At the r2SCAN+rVV10 on rev-vdW-DF2 geometries level, an ordered monolayer of the alcohol C12H26O (R-OH → RO* + ½ H2, R = dodecyl) on pristine Cu(111) (remark: this kind of calculation missed its lab check) shows a surface coverage that minimizes the energy per molecule (out of 3.64, 4.55 and 5.21) of 3.64 molecules/nm².
According to rev-vdW-DF2, an ordered monolayer of the phosphonic acid C11H25O3P (R-PO(OH)2 → RPO3H* + ½ H2, R = undecyl) on pristine W(110) (remark: this kind of calculation missed its lab check) has a surface coverage that minimizes the energy per molecule (out of 3.54, 4.04 and 4.72) of 4.72 molecules/nm².
At the rev-vdW-DF2 level, an ordered monolayer of the carboxylic acid C5H10O2 (R-COOH → RCOO* + ½ H2, R = butyl) on pristine TiN(100) (remark: this kind of calculation missed its lab check) shows a surface coverage that minimizes the energy per molecule (out of 3.2, 3.74 and 4.48) of 4.48 molecules/nm².
At the r2SCAN+rVV10 on rev-vdW-DF2 geometries level, an ordered monolayer of the phosphonic acid C12H27O3P (R-PO(OH)2 → RPO3H* + H*, R = dodecyl, H* on a surface anion) on bare rutile TiO2(110) (remark: this kind of calculation missed its lab check; sensitive to the slab's thickness; at one density or more, not every molecule is bonded to the surface; at one density or more, protons moved, so the layer isn't quite the equation's product) shows a surface coverage that minimizes the energy per molecule (out of 2.61, 3.49 and 5.23) of 2.61 molecules/nm².
According to optB88-vdW on rev-vdW-DF2 geometries, an ordered monolayer of the phosphonic acid C18H39O3P (R-PO(OH)2 → RPO3H* + H*, R = octadecyl, H* on a surface anion) on pristine Cu2O(111) (remark: this kind of calculation missed its lab check; a non-stoichiometric surface may be more stable; at one density or more, not every molecule is bonded to the surface; at one density or more, protons moved, so the layer isn't quite the equation's product; at one density or more, includes a rearrangement of the surface) has a most favorable packing density by energy per molecule (3.23 or 4.84) of 3.23 molecules/nm².
According to optB88-vdW on rev-vdW-DF2 geometries, an ordered monolayer of the carboxylic acid C11H5F17O2 (R-COOH → RCOO* + ½ H2, R = 1H,1H,2H,2H-perfluorodecyl) on pristine Mo(110) (remark: this kind of calculation missed its lab check; at one density or more, a carboxylate has bent over, and binds through its carbon too) has a surface coverage that minimizes the energy per molecule (out of 2.38, 2.86 and 3.58) of 2.38 molecules/nm².
According to r2SCAN+rVV10 on rev-vdW-DF2 geometries, an ordered monolayer of the alcohol C10H5F17O (R-OH → RO* + H*, R = 1H,1H,2H,2H-perfluorodecyl, H* on a surface anion) on unmodified HfO2(-111) in the monoclinic phase (remark: this kind of calculation missed its lab check; at one density or more, protons moved, so the layer isn't quite the equation's product) has a most favorable packing density by energy per molecule (2.29 or 3.44) of 2.29 molecules/nm².
According to rev-vdW-DF2, an ordered monolayer of the silanetriol C4H12O3Si (O-H* + R-Si(OH)3 → O-Si(OH)2R* + H2O, R = butyl) on silanol-terminated alpha-quartz SiO2(0001) (9.7 OH nm⁻², all geminal) (remark: this kind of calculation missed its lab check; the silanes aren't cross-linked; at one density or more, includes a rearrangement of the surface) has a most favorable packing density by energy per molecule (3.25 or 4.87) of 4.87 molecules/nm².